Simulation summary

At the r2SCAN level, Cr4FeB3 (I4/mcm) shows a largest atomic magnetic moment of 1.79 μ_B, a magnetisation μ0M of 0.00 T, an unsigned degree of spin polarisation at EF of 0.0 % and an energy of the lowest non-ferromagnetic order relative to the ferromagnetic state of -28.5 meV per magnetic atom.
According to r2SCAN+U+rVV10, CsW₂Cl₇ (P4₂/mmc) has a density ρ of 4.87 g/cm³ and a formation energy with respect to competing phases of 66 meV per atom.